Computed values

Ca3NiAl3Si2 (P-62m) by HSE06 hybrid DFT (remark: doubtful) -> electronic DOS in a window of about ±0.2 eV centered on the Fermi energy 0.358 states/eV per atom
corundum V2O3, biaxially strained by -3% in the (10-10) plane by r2SCAN meta-GGA -> electronic DOS in a window of about ±0.2 eV centered on the Fermi energy 0.365 states/eV per atom, spin polarization ratio near the Fermi energy 100 %, maximum spin magnetic moment on a single atom 1.628 μB [experimental value: unstrained V2O3 (R-3c): ordered moment 1.2 μB (for V)]
Nb4C2SeSTe2 (Cm, No. 8), biaxially strained by +1% in the (100) plane by HSE06+D3(BJ) -> calculated bandgap energy 0.0 eV
Mo4WRu3 (P4/mmm), on the lattice of Ti4WRu3 by mBEEF -> electronic DOS in a window of about ±0.2 eV centered on the Fermi energy 1.499 states/eV per atom
ScRhNi2 (P4/mmm, No. 123), in the ScRhPt2 lattice by PBEsol+SOC -> net magnetization 0.2 μB/atom
Zr2IrCo3 (R-3m) by DFT (PBEsol) -> calculated bandgap energy 0.0 eV
BaHBrCl (Pm, No. 6), P = 4 GPa by TM -> calculated smallest direct gap 5.090 eV
YScInN3 (Imm2, No. 44), -1.5% (001) biaxial strain, out-of-plane dimension fixed by DFT (PBEsol) -> E(ε) − E(0) 8.383 meV atom⁻¹, average in-plane stress (tensile positive) -7.182 GPa